Calculated properties

1. BaF2 (Fm-3m), cleavage fracture on (211) planes, C1 (fluorite) structure, split between adjacent atomic planes spaced 1.26 Å, Ba and F in the top layer of each half: DFT-r2SCAN traction at a rigid opening displacement of 1.05 Å 8.34 GPa, traction at a rigid opening displacement of 1.4 Å 6.82 GPa, traction at a rigid opening displacement of 1.9 Å 4.73 GPa, traction at a rigid opening displacement of 2.6 Å 2.65 GPa, traction at a rigid opening displacement of 3.6 Å 1.16 GPa
2. solution-phase equilibrium C6H8O7 + [Zr(OH)2(H2O)6]²⁺ ⇌ [Zr(C6H6O7)(H2O)5]²⁺ + 3 H2O (solvent: water), ligand, in any protonation state: citrate: r2SCAN-D4/SMD//B3LYP-D4 with no outer waters (remark: not checked against measurements, and ωB97M-V/SMD's mean absolute error on binding constants is 8.1 log units) log_10 K (25 °C) 10.6
3. Co4SnSb12 (Im-3), r2SCAN-relaxed structure: LAK ballistic-limit conductance per cross-sectional area, current crossing the (001) plane 0.256 ×10¹⁵ S/m², ballistic-limit conductance per cross-sectional area, current crossing the (110) plane 0.280 ×10¹⁵ S/m², ballistic-limit conductance per cross-sectional area, current crossing the (111) plane 0.288 ×10¹⁵ S/m²
4. rock salt Al0.75Sc0.25N with Y on 16.7% of the cation sites, stress-free, one quasi-random Al28Sc12Y8N48 cell: HSE06 on r2SCAN+rVV10 geometries (remark: not checked against measurements) valence-band maximum relative to that of the wurtzite phase, aligned at the anions 0.97 eV, ΔEc relative to wurtzite (anion-aligned) -1.18 eV
5. monoclinic HfO2 (P21/c), Sn on Hf's site, charge -2: DFT-r2SCAN separation between tin and its 7th closest neighboring oxygen atom 2.58 Å, k_stretch(Sn–O) for the 7th nearest O 0.1 eV/Å²
6. an N vacancy near the interface of Si3N4 on the polar faces of Al0.25Ga0.75N, 1.4 Å into the amorphous Si3N4 from interface 2, the N face, (000-1), of Al0.25Ga0.75N against Si3N4, at a site bonded to 3 Si, Fermi level at the VBM of Al0.25Ga0.75N, against N2 molecules: HISS (remark: one site in one model; not converged with the cell's size; not checked against measurements) formation energy for a defect charge of -1 6.45 eV
7. the C54 TiSi2(001) / one sheet of graphene / C54 TiSi2(001) junction, listed from the bottom up, matched at 1:4:1 surface cells, strained by up to 1.8%, each crystal's close-packed rows turned from the last one's by 29° then 29°, with a the shortest axis and c the longest, taking the sheet's zigzag rows: rev-vdW-DF2 (remark: the same calculation in r2SCAN missed its lab check; an idealized interface) work of adhesion (between the graphene and the upper TiSi2) 0.54 J/m²
8. O interstitial in 2:3:1 (In:Ga:Zn) amorphous In-Ga-Zn oxide, at a site where it rests at charge 0 as a peroxide ion, with O bonded to Ga at 2.06 Å, Ga at 2.24 Å, In at 2.28 Å, and O bonded to In at 2.19 Å, In at 2.45 Å, Fermi level at the conduction band minimum, against ½O2: HSE06 (relaxed in HSE06) (remark: a learned potential made the glass; not checked against measurements, and a related check on crystals missed; one site in one model) energy of formation for charge state 0 0.29 eV, energy of formation for charge state -1 -0.06 eV, energy of formation for charge state -2 -1.11 eV
9. SiO2 on Si3N4 (model 2), N atom (bonded to 3 Si at 1.73 to 1.77 Å; 3.2 Å from the defect's centre; 5.2 Å into the amorphous Si3N4 from the interface) at a Si dangling bond (backed by three N) (charge -1; 5.4 Å into the amorphous Si3N4 from the interface) in a stack: r2SCAN ΔSCF on HSE06 geometries (remark: atoms' shifts narrowly missed their lab check; one small model of the interface; the defect has rebonded away from its first site) N 1s binding energy shift relative to the average inside the defect-free amorphous Si3N4 0.16 eV
10. amorphous MoO3 with 4.1 × 10¹⁴ OH/cm² (model of Mo native oxide), MoO2Cl2 adsorbed on a full inhibitor layer of butylphosphonic acid (bound by BuPO3H2 + OH* → PC4H10O3* + H2O; 3.4 per nm²), lateral cell area: 1.46 nm²: transition-state theory on r2SCAN+rVV10 (remark: not checked against measurements; one patch of a glass that a learned potential made; with estimated vibrations) log10 of the rate constant for non-dissociative desorption in s⁻¹ at 250 °C 11.7
11. Si–H bond rupture in aqueous medium with F⁻ as the etching species (SiGe represented by the cluster SiH(GeH3)2–H), microsolvated by 3 extra waters, 1 mol/L etchant, associative route: ωB97M-V/SMD//B3LYP-D4 (remark: this method missed its lab check) in vacuo electronic energy contribution to the free energy of activation at 25 °C 6.1 kJ/mol, continuum solvation contribution to the Gibbs energy of activation at 25 °C 61.4 kJ/mol, zero-point vibrational energy (ZPVE) contribution to the Gibbs energy of activation at 25 °C -1.0 kJ/mol, thermal enthalpy correction to ΔG‡ (excluding ZPE) at 25 °C -1.6 kJ/mol, entropy correction (-TΔS) to the Gibbs activation energy at 25 °C 57.5 kJ/mol
12. wurtzite ZnO with La on 12.5% of the cation sites and compensating vacancies on 6.25% of the cation sites, stress-free, one quasi-random Zn39La6O48 cell, single domain: DFT-PBEsol (remark: not checked against measurements) elastic stiffness constant C11 151 GPa, elastic stiffness constant C12 99 GPa, elastic stiffness constant C13 86 GPa, elastic stiffness constant C33 162 GPa, elastic stiffness constant C44 31 GPa
13. Mg substituting for Al at the 180° domain wall on (10-10) in wurtzite AlN, IDB*-type zigzag wall, +2% biaxial c-plane strain, defect charge -1, wall area per defect 93 Å²: r2SCAN+rVV10 shortest bond length of Mg at its most favourable position at the domain wall 2.02 Å, Bader atomic charge of Mg in the minimum-energy configuration at the domain wall 1.70 e, distance from Mg to its nearest bonded neighbour in the preferred domain 2.04 Å, Mg Bader charge in the more stable domain 1.70 e
14. a-InGaZnO4 model prepared by cooling at 270 K/ps, 24 Ga atoms, melt-quench model no. 1, without defects: DFT-r2SCAN (remark: such values missed their lab check; a learned potential made the glass) mean absolute C_Q(⁷¹Ga) (all sites) 16.6 MHz, mean absolute ⁷¹Ga quadrupolar coupling constant C_Q over the 18 sites coordinated by 4 O atoms 18.3 MHz, mean absolute ⁷¹Ga quadrupolar coupling constant C_Q over the 5 sites coordinated by 5 O atoms 12.6 MHz
15. pristine TiN(100), reaction [C4H9S]* + Mo(NMe2)4 → NMe2* + [C4H9S]Mo(NMe2)3 (Mo(NMe2)4 = tetrakis(dimethylamido)molybdenum) at a full inhibitor layer of butanethiol (bound by BuSH → C4H9S* + ½ H2; 5.6 per nm²), less one molecule per cell,, lateral cell area: 1.78 nm²: rev-vdW-DF2//r2SCAN+rVV10 (remark: not checked against measurements; from a constrained structure, not a true saddle; its electronic state is in doubt; the reference layer relaxed to a lower form) transition-state energy relative to the separated reactants 3.48 eV, barrier height measured from the adsorbed state 4.14 eV
16. MoN (Pnma), nickel interstitial migration, setting with b shortest and a longest: HSE06 on r2SCAN geometries (remark: not checked against measurements; the perfect host can distort, which makes this less sure; a hybrid on so coarse a k-mesh is unreliable in a metal) activation energy for migration in the [010] direction 2.40 eV
17. SiHCl3 on wurtzite-type ZnO(10-10) bearing 3.0 singly coordinated OH, 3.0 bridging OH and 3.0 molecular H2O per nm², not dissociated, surface concentration 0.75E14 cm-2: RPBE-D3//r2SCAN+rVV10 (remark: not checked against measurements; at best metastable, as a reacted form is lower in r2SCAN+rVV10; a bond of the surface opens) adsorption energy, negative when adsorption is favourable -0.67 eV
18. the Σ57 (227)[1-10] symmetric tilt grain boundary in bcc Mo: PBEsol + Landauer transport (remark: the same calculation in r2SCAN missed its lab check) resistance–area product (RA) 0.860 fΩ m², mean electron reflection probability 52.1 %, Landauer conductance per unit area 0.6058 ×10¹⁵ S/m²
19. SrRu2P2 (I4/mmm), r2SCAN structure: r2SCAN + SOC average carrier speed at the Fermi level 5.97 ×10⁵ m/s
20. amorphous In2O3, O atom (bonded to 3 In; 3.03 Å from the defect) at an O vacancy holding one H (charge +1; as H on metal; the missing O was bonded to 3 In; nearest metals In at 2.3 Å, In at 2.7 Å, In at 2.8 Å, In at 2.8 Å and In at 3.6 Å): DFT-r2SCAN (remark: such values missed their lab check; a learned potential made the glass) ¹⁷O C_Q 5.28 MHz, EFG tensor asymmetry 0.33
21. CH2CCHCH on Ru(10-15): rev-vdW-DF2 minimum bond length from adsorbed-species carbon to surface ruthenium 2.08 Å, d_max(C-H) within the adsorbate 1.12 Å, largest C-C bond length inside the adsorbate 1.46 Å
22. lanthanum–silicon co-doped tetragonal Hf0.5Zr0.5O2 (P42/nmc), on 12.5% and 6.25% of cation sites respectively, with 3.12% of O sites vacant as compensation, fully relaxed Hf13Zr13La4Si2O62 supercell, one special quasi-random structure: DFT-HSE06 (remark: not checked against measurements; the tetragonal cell is distorted, and is tetragonal only on average) calculated band gap (counting any defect levels) 5.55 eV
23. boron-doped wurtzite AlN (8.33% of cation sites), (0001)-oriented film at -1% epitaxial strain, biaxial, one Al44B4N48 special quasirandom structure, uniform switching through the hexagonal layered (h-BN-type) phase: r2SCAN+rVV10 volume per cation at the transition state 18.51 Å^3, c/a (TS) 1.536, calculated band gap (at the transition state) 4.32 eV
24. 4H-SiC, B_C-F_i associate, 4H polytype, charge 0, on the C site with 4 Si at 1.89 Å, atom: F with 1 B at 1.48 Å and 1 Si at 1.63 Å, part of the defect: r2SCAN ΔSCF (remark: such values missed their lab check, which had only other elements) ΔEB(F 1s) relative to F_C (q = +1) -0.30 eV, F 1s initial-state CLS vs. F_C (q = +1) -0.65 eV, final-state component of the F 1s CLS (vs. F_C with q = +1) 0.35 eV